Ni$_3$PtFe$_3$Mn (P4mm); r2SCAN; formation energy from the elements -0.16 eV atom⁻¹
Zr$_3$HfSb$_2$P$_2$ (P3m1), sulfur dopant on a phosphorus site ($\mathrm{S_{P}}$) (next to 3 Hf and 3 Zr), 1 in 8; r2SCAN; cell length a 3.836 Å; c lattice constant 13.22 Å; average of the 6 shortest interatomic distances from the doping site 2.603 Å; volume change per atom -0.252 %
Al$_6$Co$_5$Pt (Cmmm); PET-OMat-S (machine-learned potential); cell volume per atom 12.2 Å^3/atom
Cu$_2$LiKBr$_4$ (I222); HSE06; calculated band gap E$_g$ 3.45 eV
Cu$_2$Nb (I4/mmm), (100) slab, 8.1 Å film; LDA; near-Fermi-level density of states (DOS, window half-width ≈ 0.2 eV) 0.787 states/eV per atom
Nb$_3$TaAsP$_3$ (C2); AM05 (remark: doubtful: it includes the strain energy of another functional's geometry); formation energy from the elements -0.96 eV atom⁻¹
AlCuGe (F$\bar{4}$3m); PBEsol; bulk modulus 99 GPa
IrCs$_3$F$_6$ (C2/m), neutral cesium-site vacancy ($\mathrm{V_{Cs}}$) (9-fold site), 30-atom cell, from the pure elements; PBEsol; formation energy E$_f$ 2.44 eV
CuNaCsP (P2$_1$/m), tin dopant on a phosphorus site ($\mathrm{Sn_{P}}$), 1 in 8; MACE-MPA-0 (machine-learned potential); substitution energy E$_{sub}$ 1.48 eV
ZnTa2O6 (P42/mnm); DD-PBE0; calculated widest gap in the density of states around E$_F$ 4.492 eV; calculated occupied-unoccupied gap 4.492 eV [expt.: ZnTa2O6 (Pbcn): band gap 4.36 eV]
HgSn$_2$Pb$_3$Te$_6$ (Pm), gallium dopant on a lead site ($\mathrm{Ga_{Pb}}$) (site 2 of 3), 1 in 6; LDA; near-Fermi-level density of states (DOS, window half-width ≈ 0.4 eV) 0.332 states/eV per atom
AlSiTe (R-3m), sheet, 1 layer; r2SCAN+rVV10; electron effective mass m* 0.30 m_0
Al$_4$PtGe (P4/mmm), (101) slab, 3.4 Å film; PBEsol; surface formation energy 1.05 J m⁻²
MnB (Cmcm), (001) slab, 8.8 Å film; PBEsol; near-Fermi-level density of states (DOS, window half-width ≈ 0.2 eV) 0.475 states/eV per atom; near-E$_F$ spin polarization -2.75 %; largest on-site spin moment 2.581 μ_B
Bi$_2$AsSe (R$\bar{3}$m), neutral bismuth-site vacancy ($\mathrm{V_{Bi}}$), 28-atom cell, from the pure elements; SevenNet-0 (machine-learned potential) (remark: doubtful: it relaxed to a cell whose proportions differ from the given one's by over 8%); formation energy E$_f$ -0.65 eV
MoTiNb$_2$C$_4$ (I$\bar{4}$m2), (100) slab, 8.8 Å film; r2SCAN+D3(BJ)-ATM; surface formation energy 1.73 J m⁻²